Computed values

With DFT (PBEsol), we obtain for the band of the Mo-O stretch of O bonded to Mo (one mode per cell) at the reacting site after the step O-H* + MoOCl4 → O-MoOCl3* + HCl on α-cristobalite SiO2(101) with 4.9 single silanols per nm² (1.6 nm² cell) (remark: the product may have lower forms) an average interatomic distance in the bonds that stretch of 1.658 Å.
With r2SCAN+rVV10, we obtain for the band of the Si-H stretch of SiH2 bonded to two Si (2 modes per cell) at the reacting site after the step Si2H6(g) → Si2H5* + H* (at the two atoms of one dimer (bare Si and bare Si)) on clean Si(001)-2×1 (2.4 nm² cell) (remark: the product may have lower forms) an average interatomic distance in the bonds that stretch of 1.488 Å and an axial component of the bond's Cartesian interatomic force constant of 16.5 eV/Å².
With r2SCAN+rVV10, we obtain for the band of the Si-N stretch of N bonded to Hf and two Si (mixed with the Hf-N stretch of N bonded to Hf and two Si; skeletal bend at Si bonded to four N; one mode per cell) at the reacting site after the step Hf(NEtMe)4 → Hf(NEtMe)3* + NEtMe* on adsorbate-free β-Si3N4(0001) surface (1.5 nm² cell) (remark: the product may have lower forms) an average interatomic distance in the bonds that stretch of 1.761 Å and an axial component of the bond's Cartesian interatomic force constant of 12.4 eV/Å².
With r2SCAN+rVV10, we obtain for the band of the antisymmetric C-H stretch of CH2 bonded to C and Zn (one mode per cell) at the reacting site after the step O-H* + ZnEt2 → O-ZnEt* + C2H6 on hydroxylated monoclinic HfO2(-111) slab carrying 2.3 bridging and 2.3 terminal OH groups per square nanometer (1.3 nm² cell) (remark: the product may have lower forms) an average interatomic distance in the bonds that stretch of 1.095 Å and an axial component of the bond's Cartesian interatomic force constant of 29.7 eV/Å².